Computed values

HfMoN2 (No. 187) by r2SCAN → minimum optical phonon frequency ω_min at the Γ point (imaginary modes negative) 81.51 1/cm